Simulation summary

Ca3Pt3Cu (space group Cmcm, No. 63), C_{i}^{0} defect, calculated in a cell of 42 atoms | HSE06 | electronic density of states near the Fermi level (within about 0.4 eV) 0.306 states/eV per atom
AlB2-type zirconium boride (space group P6/mmm, No. 191) | SOGGA | electronic density of states near the Fermi level (within about 0.4 eV) 0.103 states/eV per atom